r²SCAN+rVV10 gives initially unpassivated 4H-SiC(11-20) with 7.5 nm⁻² adsorbed I (1.07 nm² cell) (remark: this method missed its lab check on level shifts) a highest occupied state of the slab's upper half relative to the vacuum level of -5.12 eV and an E_CBM − E_vac for the slab's top half of -3.60 eV. HSE06//r²SCAN+rVV10 gives a rearranged form of fluorinated α-Al2O3(1-102), with terminal F and bridging F (1.22 nm² cell) a highest occupied state of the slab's upper half relative to the vacuum level of -9.41 eV and an E_CBM − E_vac for the slab's top half of -1.86 eV. r²SCAN+rVV10 gives HBr-covered Cu₂O(111) (7.3 HBr/nm², initially bare) (1.24 nm² cell) (remark: a rebuilt layer, which a real surface needn't reach) a highest occupied state of the slab's upper half relative to the vacuum level of -5.31 eV and an E_CBM − E_vac for the slab's top half of -3.95 eV. HSE06//r²SCAN+rVV10 gives initially bare tetragonal SrTiO3(001), TiO2-ended, after replacing 5.0 O per nm² by S (1.21 nm² cell) (remark: a rebuilt layer, which a real surface needn't reach) a highest occupied state of the slab's upper half relative to the vacuum level of -6.94 eV and an E_CBM − E_vac for the slab's top half of -4.22 eV.